DFT results

formula & space group & system & theory & remark & result \\
\hline
Bi2Se2Te & - & sheet, +1.6% biaxial strain in its plane & GGA-PBEsol & - & electron affinity 5.15 eV \\
chromium(II) orthosilicate & Fddd & +3% uniaxial strain along [001], other dimensions held & GGA-PBE & - & largest spin moment on one atom 2.791 μB; energy relative to the unstrained cell 10.09 meV/atom; uniaxial stress, positive in tension 9.450 GPa \\
rock-salt lead selenide & - & -3% uniaxial strain along [111] & PET-OMAD-S (machine-learned potential) & - & energy relative to the unstrained cell 2.175 meV/atom; uniaxial stress, positive in tension -0.792 GPa \\
Ca2CoSi3 & Pnnm & - & GGA-PBE & - & lattice constant a 10.38 Å; lattice constant b 11.15 Å; lattice constant c 3.934 Å \\
PbSnO2 & - & free-standing 2D crystal & HSE & doubtful & electron affinity 2.26 eV \\
ordered Sn0.5Si0.5O2 & F-43m & - & r²SCAN & doubtful: it includes the strain energy of another functional's geometry & formation energy -2.11 eV per atom \\
La2CoCuSb4 & P-4m2 & - & GGA-PBEsol & - & volume 23.8 Å³ per atom \\
Rb3Cl2Br & P-6m2 & - & GGA-PBE & doubtful & hole mass (harmonic mean over directions) 2.721 m_e \\